Calculated properties

## ZrPtS2Te2 (space group Cm)
PET-MAD-S 1.6 (machine-learned potential) results
B_0: 37 GPa

## SnPtS4 (space group P3m1)
PET-OMat-S+D3(BJ) (machine-learned potential) results
B_0: 45 GPa

## cubic perovskite BaZrO3
PET-OMAD-S (machine-learned potential) results
B_0: 153 GPa

## RuFe5Pt2 (space group Cmmm)
MACE-MPA-0 (machine-learned potential) results
B_0: 188 GPa